PBEsol on HSE06 geometries gives oxygen-site nitrogen next to an indium-site vacancy in InGaZnO4 in #10 (Ga and Zn ordered in rows, charge -1, spin 1/2, on the In site with 6 O at a mean 2.19 Å and the O site with 1 Ga and 3 In at a mean 2.15 Å, about C1 symmetry) (remark: this charge is never the stable one) a total spin population on the Ga atoms of 0.00 electrons, a total spin population on the In atoms of 0.01 electrons, a total spin population on the N atoms of 0.63 electrons, a total spin population on the O atoms of 0.35 electrons and a total spin population on the Zn atoms of 0.01 electrons.

RPBE//rev-vdW-DF2 predicts that the decomposition of CH3CH2CH2CH* into CH3CH2CH2C* and H* over the Mo/Si-terminated (110) facet of MoSi2 in its tetragonal phase (remark: not checked against measurements) has an energy change of the surface reaction, each species adsorbed on its own of -0.24 eV.

PBEsol ΔSCF on r²SCAN+rVV10 geometries predicts that an N atom (bonded to 2 C and Si) of intact adsorbed SiH3(NEt2) on Ru(0001) surface with a 1/4 ML p(2×2) oxygen adlayer in hcp hollow sites (coverage 0.99 × 10¹⁴ cm⁻²) (remark: its lab check passed, but had no case like this; at best metastable, as a reacted form is lower; the hole is probably overscreened in this small cell) has a N 1s core-level binding energy (CLBE, Fermi-level reference, aligned to one measured peak) of 398.26 eV.

r²SCAN on r²SCAN+rVV10 geometries predicts that the reaction Si-Si + H2S → Si-SH + H-Si of one molecule with one Si-Si bond in a-Si:H with 10 at.% H (H12Si108 model) (cleaving one typical 2.41 Å bond, attacked Si 4-fold and leaving Si 4-fold coordinated by Si, angles to the bond at the leaving atom 90°, 107° and 118°) (remark: barely checked against measurements; a learned potential made the glass; some cells of the glass have a lower form; probably about 0.2 eV too low, to judge by coupled cluster on molecules) has an energy of the activated complex relative to the free gas and the bare glass of 1.92 eV.

r2SCAN predicts that an In atom (bonded to 6 O; 3.40 Å from the defect) at interstitial H (charge +1; as a hydroxyl; nearest metals Ga at 2.4 Å, Zn at 2.5 Å, Ga at 3.1 Å, Ga at 3.2 Å and Ga at 3.3 Å) in amorphous In-Ga-Zn-O (In:Ga:Zn = 1:4:1) (remark: such values missed their lab check, which had only other elements; a learned potential made the glass; includes a lasting rearrangement of the glass) has a ¹¹⁵In nuclear quadrupole coupling constant (C_Q) of -202 MHz and an EFG asymmetry parameter η of 0.51.

r²SCAN+rVV10 predicts that the band of the O-H stretch of weakly hydrogen-bonded OH bonded to Si (mixed with the O-H stretch of OH bonded to Si; one mode per cell) at the reacting site after the step B-O-H* + HfCl4 → B-O-HfCl3* + HCl (earlier: BCl3 binds at O-H and loses Cl as HCl, then H2O replaces the grafted group's Cl with OH, releasing HCl (twice)) on OH-terminated α-cristobalite SiO2(101) with 4.9 single Si-OH groups per nm² (cell area 1.6 nm²) (remark: not checked against measurements; the product may have lower forms) has an IR intensity per cell with the field normal to the surface of 7.5 km/mol.

rev-vdW-DF2 predicts that the band of the C-H stretch of CH3 bonded to two Mo and Pt (the 2nd highest in wavenumber of 3 such; one mode per cell) at the reacting site after the step Pt(MeCp)Me3 → Pt(MeCp)Me2* + Me* on bare Mo(110) (1.1 nm² cell) (remark: not checked against measurements; other bonds also changed, which the equation doesn't show; the product may have lower forms) has an IR intensity per cell with the field normal to the surface of 0.4 km/mol.

r²SCAN molecular dynamics gives one impact of a neutral 25 eV Ar atom on Ge(100)-(2×1):Cl with one Cl per dimer Ge atom (polar angle 0°, aim 0.1 Å from highest Ge, trajectory clearing Cl at 2.0 Å above the top by 0.70 Å and Ge at the top by 0.10 Å, T_slab = 0 K, depth origin at the host's highest atom, positive downward) (remark: one trajectory, not a mean) a kinetic energy of the substrate at t = 1.2 fs of 0.00 eV, a kinetic energy of the substrate at t = 7.1 fs of 0.00 eV, a kinetic energy of the substrate at t = 13 fs of 0.01 eV, a kinetic energy of the substrate at t = 19.3 fs of 0.47 eV, a kinetic energy of the substrate at t = 25.5 fs of 4.86 eV and a kinetic energy of the substrate at t = 29.5 fs of 10.38 eV.

HSE06 predicts that gallium-site magnesium next to a gallium interstitial in beta-Ga2O3 (charge +1, spin 1/2, on the Ga site with 6 O at a mean 2.00 Å, about C1 symmetry, nucleus: O with 4 Ga at 1.91 to 2.19 Å, 2.92 Å from the atom with the most spin) (remark: this charge is never the stable one) has an isotropic ¹⁷O HFCC of -77.9 MHz, an anisotropic ¹⁷O hyperfine coupling constant b (A∥ = a + 2b) of -9.64 MHz, a CQ(¹⁷O) of -2.81 MHz, an EFG asymmetry parameter η of 0.59, an atomic spin population (Voronoi partitioning) of 0.068 electrons and a Ns↑ − Ns↓ in the atom's PAW sphere of 0.009 electrons.

r²SCAN with HSE06 band edges predicts that silicon-site beryllium in ZrSiO4 in #141 (using elemental reference phases for the atomic chemical potentials) (remark: not checked against measurements) has a formation energy (EF = Eg/2) of 2.78 eV and an equilibrium charge state for a mid-gap Fermi level of -2 e.

r²SCAN ΔSCF on r²SCAN+rVV10 geometries predicts that a Si atom (bonded to O and 3 C) of intact adsorbed SiMe3(OH) on am-HfO2 with a surface OH concentration of 6.7 per nm² (coverage 0.84 × 10¹⁴ cm⁻²) (remark: its lab check passed, but had no case like this; one small patch, and a learned potential made the glass) has a Si 2p3/2 BE (vs. E_vac of the adsorbate-free surface, one-point calibration to experiment) of 105.77 eV.

r²SCAN+rVV10 predicts that the etch step F2(g) → F (on a further H) + F (on a further Si), with the surface's N-Si and Si-N and N-H and Si-N parted, which frees HF, with the surface's N-Si, N-Si and N-N formed (the first reaction of F2 near the Si-N back bond (to *NH) of (*N)2(*NH)SiF) on amorphous Si3N4 with 4.3 × 10¹⁴ F/cm² and 4.3 × 10¹⁴ NH/cm² (at a site with one Si that starts bonded to F at 1.59, N at 1.69, N at 1.80 and N at 1.84 Å, 1.16 nm² cell) (remark: not checked against measurements; its edge-sharing tetrahedra may be unusually reactive; one patch of a glass that a learned potential made; one site of one small amorphous model; other bonds change too; the surface is metastable, as it has a lower form) has an energy of the product state with respect to the non-interacting reactants of -3.76 eV.

r²SCAN on HSE06 geometries predicts that oxygen-site carbon next to aluminum-site yttrium in alpha-Al2O3 (charge +3, spin 1/2, about C1 symmetry, nucleus: Y with 9 O at 2.01 to 3.01 Å and 1 C at 2.31 Å, part of the defect, 2.31 Å from the atom with the most spin) has an atomic spin population (Voronoi partitioning) of 0.037 electrons.

r2SCAN gives an O atom (bonded to 2 Ga and 2 Zn; to 2 Ga and 1 Zn without the defect; 3.09 Å from the defect) at an O vacancy holding one H (charge -1; as H on metal; the missing O was bonded to 4 Zn; nearest metals Zn at 1.6 Å, Zn at 1.8 Å, Zn at 1.8 Å, Zn at 2.5 Å and Zn at 3.4 Å) in amorphous ternary oxide containing gallium and zinc in a mole ratio of 1 to 5 (remark: not checked against measurements; a learned potential made the glass; metals trap two of the electrons, and in HSE06 such forms are almost never as stable as charge +1; without the cell's charged background, about 0.2 eV higher per unit of positive charge; with the core hole its sign may differ) an initial-state O 1s core-level binding energy shift relative to the O average in the defect-free film of 0.20 eV and an O 1s binding energy shift without final-state effects, relative to the same atom in the absence of the defect of -0.04 eV.

collision-limit rate theory on ωB97M-V//ωB97X-D3(BJ) gives the homogeneous gas reaction in which ZrH2F2 and AlH3 swap ligands to yield ZrH3F and AlH2F (remark: not checked against measurements; no saddle was found, and the real rate may be far lower; the pair may be trapped as a complex) an upper bound on log10(k∞/cm³ molecule⁻¹ s⁻¹) at 100 °C of -16.4, an upper bound on log10(k∞/cm³ molecule⁻¹ s⁻¹) at 200 °C of -14.8, an upper bound on log10(k∞/cm³ molecule⁻¹ s⁻¹) at 300 °C of -13.8 and an upper bound on log10(k∞/cm³ molecule⁻¹ s⁻¹) at 400 °C of -13.0.

rev-vdW-DF2 gives CO loss from cyclo[C(CO)CHCHCHCH]* on Ir(100) to give cyclo[CCHCHCHCH]* and CO* (remark: this method missed its lab check) a reaction barrier measured from the adsorbed reactant of 0.68 eV and a transition-state energy relative to the gas-phase reactant of -3.40 eV.

r2SCAN gives an O atom (bonded to 2 In and 1 Ga at 1.83 to 2.18 Å) in amorphous In-Ga oxide (In:Ga = 1:1) (defect-free, quenched sample 7) (remark: such values missed their lab check; a learned potential made the glass) a nuclear quadrupole coupling constant C_Q of ¹⁷O of 2.98 MHz and an EFG asymmetry parameter η of 0.39.

r²SCAN ΔSCF gives molybdenum-site rhenium next to sulfur-site selenium in 2H-MoS2 in #194 (2H polytype, at the measured lattice, charge +1, atom: Se with 1 Re at 2.50 Å, 2 Mo at 2.52 Å and 7 S at 3.16 to 3.22 Å, part of the defect) (remark: such values missed their lab check, which had only other elements) a Se 3d XPS chemical shift vs. Se on the S site (q = 0) of 0.67 eV, an initial-state component of the Se 3d XPS chemical shift, referenced to selenium substituting for sulfur in the 0 charge state of 0.67 eV and a final-state contribution to the Se 3d core-level shift relative to Se on the S site in charge state 0 of 0.00 eV.

r²SCAN+rVV10 gives HCOOH adsorbed on bare In0.5Ga0.5As(110) (coverage 0.69 per nm², intact) (remark: the alloy is an ordered stand-in) a Bader charge on the adsorbate (net, positive for electron loss) of -0.04 e and an adsorption-induced vacuum level shift of -0.37 eV.

r²SCAN+rVV10 predicts that the antipolar Pbca phase of Hf0.5Zr0.5O2 with 12.5% cation-site Gd and 6.25% anion-site F substitution (stress-free, Hf14Zr14Gd4O60F4 SQS supercell, one configuration) has an average volume per cation of 34.32 Å3.

r2SCAN predicts that an N vacancy with added H near the interface of Si3N4 on Si(001) (2.1 Å into the amorphous Si3N4 from interface 1) (remark: one site in one model; shallow levels aren't counted; includes a wider rearrangement of the stack; the defect moves or rebonds away from this site) has a defect charge stable across the Si bandgap of 0.00 e.

DD-PBE0 on HSE06 geometries gives magnesium-site osmium in MgO in #225 (charge -1, spin 1/2, about D4h symmetry, nucleus: Mg with 6 O at 2.07 to 2.16 Å, 2.94 Å from the atom with the most spin, mean of 8 alike) an e²qQ/h for ²⁵Mg of 2.64 MHz and an atomic spin population (Voronoi partitioning) of 0.001 electrons.

HSE06 predicts that an N atom (bonded to 3 Si at 1.70 to 1.71 Å; 3.3 Å from the defect's centre; 5.6 Å into the amorphous Si3N4 from the other interface) at a Si dangling bond (backed by three N) (charge -1; 6.9 Å into the amorphous Si3N4 from the interface) in a stack of SiO2/Si3N4 stack (remark: one small model of the interface) has an IAO partial charge on N in the ground state of -1.09 e.

r²SCAN+rVV10 on rescaled r²SCAN geometries gives sulfur at an interstitial site in WSi2 in #139 (lowest-energy site, S coordinated by 6 Si and 2 W, S from H2S with H2 as by-product) (remark: not checked against measurements) a solution energy without ZPE correction of 7.27 eV and a solution energy including r2SCAN zero-point energy of 7.22 eV.